Crystal, Space group, System, Method, Remark, ΔEB(Cu 2p) relative to the perfect crystal [eV]
Cu₂O, Pn3̄m, "Cl–N complex (Cl_O–N_O), charge 0, atom: Cu with 1 O at 1.88 Å, 1 N at 1.89 Å, 5 Cu at 2.43 to 2.48 Å and 1 Cl at 2.80 Å, part of the defect", PBEsol ΔSCF on r²SCAN geometries, "such values missed their lab check, which had only other elements", 0.16